DFT results

1. Au4 In1 Sb1 (space group F$\bar{4}$3m, #216): MACE-MPA-0 (machine-learned potential) formation energy from the elements -0.01 eV atom⁻¹
2. F1 N1 Zr1 (space group P$\bar{4}$3m, #215): TPSS (remark: doubtful: it includes the strain energy of another functional's geometry) formation energy from the elements -2.44 eV atom⁻¹
3. AsCuS2 (space group P3m1): WC formation energy from the elements -0.22 eV atom⁻¹
4. ordered Ga$_{0.5}$Al$_{0.5}$Ni (space group Fm$\bar{3}$m, #225): PBEsol formation energy from the elements -0.55 eV atom⁻¹
5. Au1 Pd1 Sn2 (space group P$\bar{3}$m1, #164): PBE formation energy from the elements -0.36 eV atom⁻¹
6. ordered Ta$_{0.5}$Nb$_{0.5}$VO$_{5}$ (space group Pm, #6): PBEsol formation energy from the elements -2.53 eV atom⁻¹
7. Al2 Co13 Er3 (space group R$\bar{3}$m, #166): PBE formation energy from the elements -0.20 eV atom⁻¹
8. Hf1 O4 V1 (space group R$\bar{3}$m, #166): PBEsol formation energy from the elements -2.84 eV atom⁻¹
9. Na4PNBr2 (space group P3m1): PET-MAD-S 1.6 (machine-learned potential) formation energy from the elements -1.02 eV atom⁻¹
10. Ni1 Si4 Ti1 (space group P2/c, #13): r2SCAN (remark: doubtful: it includes the strain energy of another functional's geometry) formation energy from the elements -0.21 eV atom⁻¹
11. Ca6 O4 S1 Se1 (space group P$\bar{3}$m1, #164): PBE+D3(BJ) formation energy from the elements -2.64 eV atom⁻¹
12. Bi3 Sb1 Se6 (space group R3m, #160): r2SCAN (remark: doubtful: it includes the strain energy of another functional's geometry) formation energy from the elements -0.38 eV atom⁻¹
13. Ge2 Nb1 Si2 Ti1 (space group C2, #5): PET-OMAD-S (machine-learned potential) formation energy from the elements -0.56 eV atom⁻¹
14. Mn1 Si1 (space group F$\bar{4}$3m, #216): LDA formation energy from the elements 0.97 eV atom⁻¹ [measured: Mn1 Si1 (P213): formation enthalpy = -58.8 kJ/mol (298 K)]
15. Ga3 Te4 Y1 (space group I422, #97): r2SCAN formation energy from the elements -0.50 eV atom⁻¹
16. Ag1 Au2 (space group P6$_{3}$/mmc, #194): r2SCAN formation energy from the elements 0.01 eV atom⁻¹
17. ordered Mg$_{0.25}$Cd$_{0.25}$Zn$_{0.5}$O (space group Amm2, #38): LDA (remark: doubtful: it includes the strain energy of another functional's geometry) formation energy from the elements -1.79 eV atom⁻¹
18. TlSe-type TlInSe$_{2}$: SCAN (remark: doubtful: it includes the strain energy of another functional's geometry) formation energy from the elements -0.61 eV atom⁻¹
19. ordered SnS$_{0.5}$Se$_{1.5}$, two-dimensional structure: PBEsol (remark: doubtful: it includes the strain energy of another functional's geometry) formation energy from the elements -0.36 eV atom⁻¹
20. Cr1 Se3 Ti1 (space group R3c, #161): PBE formation energy from the elements -0.78 eV atom⁻¹
21. ordered Ag$_{3}$Sn$_{0.5}$Ge$_{0.5}$ (space group Pmm2, #25): PET-OMAD-S (machine-learned potential) formation energy from the elements 0.01 eV atom⁻¹
22. ordered Na$_{0.5}$Li$_{0.5}$Ta$_{0.5}$Nb$_{0.5}$O$_{3}$ (space group R3, #146): PBEsol formation energy from the elements -2.68 eV atom⁻¹
23. HgZnSe2 (space group P3m1): LDA (remark: doubtful: it includes the strain energy of another functional's geometry) formation energy from the elements -0.33 eV atom⁻¹
24. Gd3 Ge1 Ir6 Si2 (space group P6$_{3}$/mmc, #194): PBE+U formation energy from the elements -0.85 eV atom⁻¹